{"compound": "non-crystalline In-Zn oxide of metal composition In:Zn = 5:1", "system": "O atom (bonded to 3 In; 2.99 Å from the defect) at interstitial H (charge -1; as a hydroxyl; nearest metals In at 2.4 Å, In at 2.7 Å, In at 2.7 Å, In at 2.7 Å and In at 2.8 Å)", "method": "LAK on r2SCAN geometries", "remark": "such values missed their lab check; a learned potential made the glass; it may ionize in a larger cell; metals trap two of the electrons, and in HSE06 such forms are almost never as stable as charge +1", "quadrupole coupling C_Q of ¹⁷O [MHz]": 4.80}
{"compound": "reduced-density amorphous InGaZnO4 (ρ = 5.53 g cm⁻³)", "system": "O atom (bonded to 1 In, 1 Ga and 1 Zn at 1.81 to 2.16 Å), pristine, quenched model 7", "method": "r2SCAN", "remark": "such values missed their lab check; a learned potential made the glass", "quadrupole coupling C_Q of ¹⁷O [MHz]": 5.44, "field-gradient asymmetry η": 0.42}
{"compound": "amorphous 5:1:6 indium-gallium-zinc oxide", "system": "O atom (bonded to 1 In, 1 Ga and 1 Zn at 1.79 to 2.07 Å), pristine, quenched model 3", "method": "r2SCAN", "remark": "such values missed their lab check; a learned potential made the glass", "quadrupole coupling C_Q of ¹⁷O [MHz]": 5.76, "field-gradient asymmetry η": 0.46}
{"compound": "non-crystalline In-Zn oxide of metal composition In:Zn = 2:1", "system": "O atom (bonded to 4 In; 2.96 Å from the defect) at an O vacancy holding one H (charge -1; as H on metal; the missing O was bonded to 3 In; nearest metals In at 1.5 Å, In at 2.1 Å, In at 2.4 Å, Zn at 2.4 Å and In at 3.6 Å)", "method": "HSE06 on r2SCAN geometries", "remark": "such values missed their lab check; a learned potential made the glass; it may ionize in a larger cell; metals trap two of the electrons, and in HSE06 such forms are almost never as stable as charge +1; includes a lasting rearrangement of the glass", "quadrupole coupling C_Q of ¹⁷O [MHz]": 1.13}
{"compound": "non-crystalline In-Zn oxide of metal composition In:Zn = 1:3", "system": "O atom (bonded to 2 In and 2 Zn; 2.69 Å from the defect) at interstitial H (charge -1; as a hydroxyl; nearest metals In at 2.3 Å, Zn at 2.4 Å, Zn at 2.6 Å, In at 2.7 Å and Zn at 2.7 Å)", "method": "r2SCAN", "remark": "such values missed their lab check; a learned potential made the glass; it may ionize in a larger cell; metals trap two of the electrons, and in HSE06 such forms are almost never as stable as charge +1", "quadrupole coupling C_Q of ¹⁷O [MHz]": 2.61, "field-gradient asymmetry η": 0.72}
{"compound": "amorphous 3:1:2 indium-gallium-zinc oxide", "system": "O atom (bonded to 3 In; 3.26 Å from the defect) at an O vacancy (charge 0; the missing O was bonded to 2 In, 1 Ga and 1 Zn; nearest metals In at 1.5 Å, In at 1.7 Å, Ga at 2.3 Å, Zn at 2.9 Å and Ga at 3.4 Å)", "method": "r2SCAN", "remark": "such values missed their lab check; a learned potential made the glass; includes a lasting rearrangement of the glass", "quadrupole coupling C_Q of ¹⁷O [MHz]": 4.24, "field-gradient asymmetry η": 0.56}
{"compound": "non-crystalline In-Ga oxide of metal composition In:Ga = 1:5", "system": "O atom (bonded to 2 In and 2 Ga at 1.88 to 2.40 Å), pristine, quenched model 2", "method": "HSE06 on r2SCAN geometries", "remark": "such values missed their lab check; a learned potential made the glass", "quadrupole coupling C_Q of ¹⁷O [MHz]": -4.20}
{"compound": "amorphous In-Ga-Zn oxide (In:Ga:Zn = 2:1:1)", "system": "O atom (bonded to 4 In; 3.84 Å from the defect) at interstitial H (charge -1; as H on metal; nearest metals In at 1.8 Å, Ga at 2.4 Å, In at 2.6 Å, In at 3.2 Å and Zn at 3.4 Å)", "method": "r2SCAN", "remark": "such values missed their lab check; a learned potential made the glass; usually not the lowest form at this charge; includes a lasting rearrangement of the glass; the sign means little, as η is near 1", "quadrupole coupling C_Q of ¹⁷O [MHz]": -2.77, "field-gradient asymmetry η": 0.94}
{"compound": "amorphous In-Ga oxide (In:Ga = 2:1)", "system": "O atom (bonded to 3 In and 1 Ga; 3.69 Å from the defect) at an O vacancy holding two H (charge +2; as one H on metal and a hydroxyl; the missing O was bonded to 4 In; nearest metals In at 2.1 Å, In at 2.2 Å, In at 2.3 Å, In at 2.6 Å and In at 3.6 Å)", "method": "LAK on r2SCAN geometries", "remark": "such values missed their lab check; a learned potential made the glass", "quadrupole coupling C_Q of ¹⁷O [MHz]": -1.49}
{"compound": "amorphous 10:1:1 indium-gallium-zinc oxide", "system": "O atom (bonded to 3 In at 2.06 to 2.11 Å) (the lower in coupling of 2 such), pristine, quenched model 1", "method": "r2SCAN", "remark": "such values missed their lab check; a learned potential made the glass", "quadrupole coupling C_Q of ¹⁷O [MHz]": 5.17, "field-gradient asymmetry η": 0.36}
{"compound": "In2O3 (amorphous)", "system": "O atom (bonded to 4 In; 2.68 Å from the defect) at an O vacancy holding two H (charge 0; as two H on metals; the missing O was bonded to 4 In; nearest metals In at 2.0 Å, In at 2.1 Å, In at 2.9 Å, In at 3.2 Å and In at 3.6 Å)", "method": "HSE06 on r2SCAN geometries", "remark": "such values missed their lab check; a learned potential made the glass; the structure isn't a minimum in HSE06", "quadrupole coupling C_Q of ¹⁷O [MHz]": -2.30}
{"compound": "non-crystalline In-Ga oxide of metal composition In:Ga = 3:1", "system": "O atom (bonded to 2 In and 1 Ga; 3.41 Å from the defect) at interstitial H (charge -1; as a hydroxyl; nearest metals In at 2.5 Å, In at 2.7 Å, In at 2.7 Å, In at 2.7 Å and In at 2.8 Å)", "method": "HSE06 on r2SCAN geometries", "remark": "such values missed their lab check; a learned potential made the glass; it may ionize in a larger cell; metals trap two of the electrons, and in HSE06 such forms are almost never as stable as charge +1", "quadrupole coupling C_Q of ¹⁷O [MHz]": 4.72}
{"compound": "amorphous 2:1:2 indium-gallium-zinc oxide", "system": "O atom (bonded to 2 In, 1 Ga and 1 Zn; 2.35 Å from the defect) at interstitial H (charge -1; as a hydroxyl; nearest metals Zn at 2.5 Å, In at 2.7 Å, Ga at 2.7 Å, Ga at 2.9 Å and Ga at 3.0 Å)", "method": "r2SCAN", "remark": "such values missed their lab check; a learned potential made the glass; it may ionize in a larger cell; metals trap two of the electrons, and in HSE06 such forms are almost never as stable as charge +1; includes a lasting rearrangement of the glass; the sign means little, as η is near 1", "quadrupole coupling C_Q of ¹⁷O [MHz]": 2.17, "field-gradient asymmetry η": 0.92}
{"compound": "amorphous In-Ga-Zn oxide (In:Ga:Zn = 1:3:2)", "system": "O atom (bonded to 1 In, 1 Ga and 1 Zn; 2.56 Å from the defect) at an O vacancy holding two H (charge 0; as two H on metals; the missing O was bonded to 1 In, 1 Ga and 2 Zn; nearest metals Zn at 1.7 Å, Ga at 1.9 Å, Zn at 2.3 Å, In at 2.4 Å and Zn at 3.5 Å)", "method": "r2SCAN", "remark": "such values missed their lab check; a learned potential made the glass", "quadrupole coupling C_Q of ¹⁷O [MHz]": 5.49, "field-gradient asymmetry η": 0.63}
{"compound": "amorphous In-Ga oxide (In:Ga = 1:1)", "system": "O atom (bonded to 3 Ga; 2.65 Å from the defect) at an O vacancy holding one H (charge +1; as H on metal; the missing O was bonded to 2 In and 2 Ga; nearest metals In at 2.2 Å, Ga at 2.4 Å, Ga at 2.4 Å, In at 2.8 Å and Ga at 3.4 Å)", "method": "r2SCAN", "remark": "such values missed their lab check; a learned potential made the glass", "quadrupole coupling C_Q of ¹⁷O [MHz]": 4.25, "field-gradient asymmetry η": 0.60}
{"compound": "amorphous In-Ga-Zn oxide (In:Ga:Zn = 3:1:1)", "system": "O atom (neighbours Ga at 1.93 Å (which has 5 O), Zn at 1.96 Å (4 O), Zn at 2.02 Å (4 O), In at 2.20 Å (4 O); 3.29 Å from the defect) at an O vacancy holding one H (charge -1; as H on metal; the missing O was bonded to 3 In; nearest metals In at 1.8 Å, In at 2.0 Å, In at 2.5 Å, Zn at 2.6 Å and In at 3.6 Å)", "method": "HSE06 on r2SCAN geometries", "remark": "such values missed their lab check; a learned potential made the glass; metals trap two of the electrons, and in HSE06 such forms are almost never as stable as charge +1", "quadrupole coupling C_Q of ¹⁷O [MHz]": -3.10, "field-gradient asymmetry η": 0.17}